trigonal SrRuTeO6 in P-31c, no. 163 was studied in HSE06 hybrid DFT, where its net spin moment equals 0.2 μB/atom.

Within r2SCAN meta-GGA, MnAu2Ga in Pmmm is found to have a net spin moment of 0.0 μB/atom.

Within r2SCAN meta-GGA, tetragonal Fe2Pd5Ni2Si in P4/mmm, no. 123 is found to have a net spin moment of 0.9 μB/atom.

Within HISS, rhombohedral Mn2CrGeS6 in R3, no. 146 is found to have a net spin moment of 1.2 μB/atom.

tetragonal Ag2Cu2O3 in I4_1/amd, no. 141 was studied in HSE06 hybrid DFT (remark: doubtful), where its net spin moment equals 0.3 μB/atom.

YRu2Li3 in P6/mmm was studied in HSE06 hybrid DFT, where its net spin moment equals 0.2 μB/atom.

trigonal Mo3Co4Sn2 in P-3m1, no. 164 ([1-100]–[0001] shear strain: +3.38%) was studied in DFT (PBEsol), where its net spin moment equals 0.6 μB/atom.

Within PBEsol+U+D3(BJ), tetragonal GdSc2ZnN in P4/mmm, no. 123 is found to have a net spin moment of 1.5 μB/atom.